Computed values

According to r2SCANh, an Al-on-Ga substitution in monoclinic ordered In0.5Ga0.5S0.5Se0.5 [C2/m] (sublattice concentration 1/6) has a calculated maximum bandgap in the neighbourhood of the Fermi energy of 1.986 eV and a calculated HOMO-LUMO gap of 1.986 eV. According to DFT-LDA, a Mn-on-Zr substitution in cubic Co7Zr4Ge6 [Im-3m] (Mn doping level: 25%) (remark: doubtful) has a density of states within about 0.4 eV of the Fermi energy of 0.532 states/eV per atom and a net spin magnetisation per cell of 3.933 μ_B. At the r2SCAN+SOC level, the (100) surface of TaNbNi [Fddd] (6.3 Å film) shows an electron work function of 4.33 eV. At the r2SCAN meta-GGA level, Sc8C5 [C2/m] shows a density of states within about 0.4 eV of the Fermi energy of 0.504 states/eV per atom. At the HSE06 hybrid DFT level, a sheet of orthorhombic SnZrS4 [Pmn2_1] (2 ML) shows an effective mass of electrons of 0.31 m_0. At the DFT (PBEsol) level, neutral antisite Pd on the Pt sublattice (site 4 of 5) in tetragonal GaPd3Pt12 [P4/mmm] (32-atom host supercell) shows a density of states within about 0.4 eV of the Fermi energy of 1.256 states/eV per atom. According to HSEsol+SOC, a (110)-oriented surface of tetragonal GaRuMg [I4mm] (13.5-Å-thick slab) (remark: doubtful: it includes the strain energy of another functional's geometry) has an E_surf of 1.78 J/m². According to DFT (PBEsol), a neutral Mn-on-Ca antisite in CaMnF6 [R-3] (32-atom cell) has a calculated HOMO-LUMO gap of 0.021 eV.